Simulation summary

* a-SiO2 (4.1 OH/nm²), band of the symmetric C-H stretch of CH3 bonded to Si (2 modes per cell) at the reacting site after the step O-H* + SiMe3(NEt2) → O-SiMe2(NEt2)* + CH4, simulation cell of 1.5 nm²: r2SCAN+rVV10 (remark: one small patch, and a learned potential made the glass; the product may have lower forms) average length of the bonds undergoing the stretching vibration 1.094 Å, Cartesian interatomic force constant along the bond 30.1 eV/Å²